First-principles data

With DFT (r2SCAN), we obtain for CrV₂Si [Ama2] an imaginary part of the interband dielectric function at 0.5 eV of 90, an imaginary part of the interband dielectric function at 0.75 eV of 60, an imaginary part of the interband dielectric function at 1 eV of 57, an imaginary part of the interband dielectric function at 1.25 eV of 47, an imaginary part of the interband dielectric function at 1.5 eV of 38 and an imaginary part of the interband dielectric function at 2 eV of 36.
With DFT (r2SCAN), we obtain for AlNb [P2₁/m] an imaginary part of the interband dielectric function at 0.5 eV of 40, an imaginary part of the interband dielectric function at 0.75 eV of 34, an imaginary part of the interband dielectric function at 1 eV of 30, an imaginary part of the interband dielectric function at 1.25 eV of 28, an imaginary part of the interband dielectric function at 1.5 eV of 26 and an imaginary part of the interband dielectric function at 2 eV of 23.
Calculations on Au₅Cu₄Pt₄ [I4/m] with DFT (r2SCAN) yield an imaginary part of the interband dielectric function at 0.5 eV of 105, an imaginary part of the interband dielectric function at 0.75 eV of 72, an imaginary part of the interband dielectric function at 1 eV of 45, an imaginary part of the interband dielectric function at 1.25 eV of 34, an imaginary part of the interband dielectric function at 1.5 eV of 28 and an imaginary part of the interband dielectric function at 2 eV of 18.
Calculations on Ga₄Zn₃CuY₂ [P4̄m2] with DFT (r2SCAN) yield an imaginary part of the interband dielectric function at 0.5 eV of 49, an imaginary part of the interband dielectric function at 0.75 eV of 36, an imaginary part of the interband dielectric function at 1 eV of 28, an imaginary part of the interband dielectric function at 1.25 eV of 23, an imaginary part of the interband dielectric function at 1.5 eV of 24 and an imaginary part of the interband dielectric function at 2 eV of 22.